Simulation summary

compound & symmetry & system & functional & remark & result \\
\hline
N$_2$H$_4$* → NH$_2$NH* + H* on Cp-precovered Rh(111) (1.3 Cp/nm²) & - & in-plane cell area 1.57 nm² & r2SCAN+rVV10//rev-vdW-DF2 & the same calculation in rev-vdW-DF2 missed its lab check on clean surfaces' barriers; the slab's lower magnetic state isn't used & activation barrier from the adsorbed reactant 0.77 eV; reverse activation barrier from the separately adsorbed products 1.32 eV \\
Si0.5Ge0.5(100)-(2×1), with one Cl on each dimer atom & - & one impact of a neutral 25 eV Xe atom, incident along the normal, aimed at a point 0.1 Å from the highest Si atom, on a line that passes 0.64 Å from Cl 1.9 Å above the top and 0.10 Å from Si at the top, slab at 0 K, at the moment of the greatest force on the projectile & r2SCAN molecular dynamics & one trajectory, not a mean & force on the projectile 17.0 eV/Å; distance from the projectile to the nearest Cl atom 2.11 Å; depth of the projectile (below the host's highest atom, negative above it) -3.53 Å; kinetic energy of the projectile 14.33 eV \\
bare MgO(100) & - & Ga atom (bonded to 3 C, and to O of the surface) of intact adsorbed GaEt3, coverage 0.71 per nm² & HSE06 ΔSCF on r2SCAN+rVV10 geometries & not checked against measurements & core-level Ga 2p3/2 binding-energy shift (relative to Ga bonded to 3 C in gaseous GaEt3) -2.12 eV \\
α-In$_2$Se$_3$-type single layer of AlInSSe$_2$ whose five atomic planes run Se, Al, S, In, Se from the bottom up & - & uniform P reversal, clamped lattice, polar form defined by the fourfold metal at the bottom & HSE06 on r2SCAN+rVV10 geometries & not checked against measurements; may be much lower on another path; not at this method's own saddle & switching barrier (from the polar form) 363.63 meV per 5-atom cell \\
alpha-Ge & - & complex of a phosphorus substitutional and a single vacancy, at the measured lattice, charge -2, spin 1/2, about Cs symmetry, nucleus: Ge with 4 Ge at 2.46 to 2.51 Å, 4.43 Å from the atom with the most spin, mean of 2 alike & HSE06 & probably depends on the cell's size; sensitive to the k-mesh; the isotropic part lacks core polarization & isotropic ⁷³Ge hyperfine coupling a -7.46 MHz; axial ⁷³Ge hyperfine coupling b (A∥ = a + 2b) -0.86 MHz \\
InGaZnO$_4$ & P2/m & complex of a magnesium dopant on a zinc site and a vacant zinc site, no cation disorder, net spin moment per supercell 1 μB in charge state -1 and 0 μB in charge state -2 & r2SCAN & one charge is never the lowest (negative U) & mass-weighted displacement ΔQ between the charge states (-1/-2) 1.10 amu^½ Å; largest displacement of an atom between the charge states (-1/-2) 0.06 Å \\
cleavage of the Si-N bond in Si(OH)F$_2$-NHSiH$_3$ (Si3N4 cluster model) by aqueous HF in the presence of HCl & - & associative mechanism, not the lowest pathway located, 3 additional explicit waters, preformed etchant complex at 1 mol/L & ωB97M-V/SMD//B3LYP-D4 & this method missed its lab check; rough, as a constrained structure stands in for a saddle; ωB97M-V's Si-N barriers are far below those from measured etch rates & Gibbs energy barrier at 25 °C (largest rise from the reactants or any minimum reached first) 51.6 kJ/mol \\
α-cristobalite SiO2(101) with 4.9 single silanols per nm² & - & reaction O-Co(C5H5)* + NH3 → O-Co(NH2)* + CpH (co-reactant's ligand exchange; following O-H* + CoCp2 → O-Co(C5H5)* + CpH; the grafted Co is bonded to one O and one OH of the surface), 1.63 nm² cell & RPBE//r2SCAN+rVV10 & r2SCAN+rVV10 missed its lab check on barriers; a spin crossing wasn't calculated; the reference surface isn't in its lowest form & activation barrier (from the adsorbed state) 1.85 eV; reverse barrier (from the adsorbed products) 0.52 eV; overall barrier (largest rise from any state to a later one, desorption included) 1.85 eV \\
O vacancy near the interface of HfO2/SiO2 on Si(001) (model 2) & - & 1.1 Å into the amorphous HfO2 from interface 3, the second interface of SiO2 with HfO2, at a site bonded to 2 Hf + 1 Si, Fermi level at the VBM of Si, against O2 molecules & r2SCAN & one site in one model; includes a wider rearrangement of the stack; not converged with the cell's size; a lower structure may be missing; not checked against measurements & formation energy (charge +2) 4.89 eV \\
GeS$_2$ in non-crystalline form & - & one CO molecule, single-cell bottleneck, center-to-nearest-atom distance 2.52 Å in the pristine glass, closest approach 2.91 Å between C and S & r2SCAN+rVV10 & a learned potential made the glass; one of the path's saddles is unconfirmed, so the barrier may be too low & length of the hop over the barrier 4.7 Å; largest net move of an atom of the glass in the hop over the barrier 1.2 Å; barrier of that single hop from its shallower side (at coarser settings) 0.24 eV; barrier of that single hop from its deeper side (at coarser settings) 0.38 eV \\
pristine TiN (100) facet & - & N atom (in C4H10N; bonded to 2 C, and to Ti of the surface) of the adsorbed product of the step SiH2(NEt2)2 → SiH2(NEt2)* + NEt2*, 0.86 nm⁻² coverage & PBEsol ΔSCF on r2SCAN+rVV10 geometries & not checked against measurements; the program warned about the relaxation's electronic state; the product may have lower forms; the hole is probably overscreened in this small cell & core-level N 1s binding-energy shift (relative to N bonded to 2 C and Si in gaseous SiH2(NEt2)2, after adding the adsorbate-free surface's work function) -2.89 eV \\
amorphous 5:1:3 indium-gallium-zinc oxide & - & O atom (of a hydroxyl; neighbours Ga at 1.87 Å (which has 4 O), In at 2.18 Å (5 O); H at 0.990 Å; 0.99 Å from the defect) at interstitial H (charge +1; as a hydroxyl; nearest metals In at 2.5 Å, Ga at 2.5 Å, Zn at 2.9 Å, In at 2.9 Å and In at 3.1 Å), broadened by 1 eV, energy scale aligned to the experimental peak of ZnO & r2SCAN with a full core hole & such values missed their lab check; a learned potential made the glass; includes a lasting rearrangement of the glass & onset of the O K-edge absorption (where the cross-section reaches 0.25 Mb) 533.62 eV; centroid of the O K-edge absorption (over 528 to 548 eV) 539.52 eV; peak energy of the O K-edge absorption (1st of 3 peaks) 537.7 eV; peak energy of the O K-edge absorption (2nd of 3 peaks) 540.1 eV; peak energy of the O K-edge absorption (3rd of 3 peaks) 542.6 eV \\